Nb4CO3 (Pmmm), on the lattice of Nb4CN3 by DFT-PBEsol -> mean nearest-neighbour distance 2.165 Å, average O-site bond length (6 nearest neighbors) 2.218 Å
monoclinic ordered Mg0.6Zn0.4O (C2/m, #12), -1.6% (001) biaxial strain by rigid-ion Morse (force field) -> average volume per atom 9.1 Å3/atom